We ran MS-PBEl on Zr2SiGe (P21/c) (2 + 2 superlattice) (remark: doubtful: it includes the strain energy of another functional's geometry) and found that its E_form is -0.90 eV/atom.
When V2IrRh (Cmmm, no. 65) (superlattice with 1/1 periodicity) is calculated with PET-OMat-S (machine-learned potential), the E_form is -0.45 eV/atom.
When Li3AgH4S4 (P2) is calculated with PET-OMat-S (machine-learned potential), the E_form is -0.63 eV/atom.
We ran LDA on Cd4CoCu3 (P4/mmm, no. 123) and found that its E_form is 0.13 eV/atom.
When BaCoRhP2 (I-4m2, no. 119) is calculated with AM05 (remark: doubtful: it includes the strain energy of another functional's geometry), the E_form is -0.92 eV/atom.
When Na2GeO3 (sodium germanate) (Cmc21, no. 36) is calculated with r2SCAN, the E_form is -1.99 eV/atom.
We ran HSE06 on ZrNbC (P3m1, no. 156) (superlattice with 3/3 periodicity) (remark: doubtful: it includes the strain energy of another functional's geometry) and found that its E_form is -0.65 eV/atom.
When ZrTiSe2S2 (Cm) (1 + 1 superlattice) is calculated with HSE06+D3(BJ), the E_form is -1.55 eV/atom.
When SrCaGe2O6 (Pmma, no. 51) (superlattice with 2/2 periodicity) is calculated with PBEsol, the E_form is -2.30 eV/atom.
We ran PBEsol on oP10-chromium tetraboride and found that its E_form is -0.35 eV/atom.
We ran RPA@PBEsol on L12 PtNi3 (remark: doubtful: it includes the strain energy of another functional's geometry) and found that its E_form is -0.09 eV/atom.
We ran MACE-MPA-0 (machine-learned potential) on TiNi2SiGe (P4/mmm, no. 123) (superlattice with 2/2 periodicity) and found that its E_form is -0.55 eV/atom.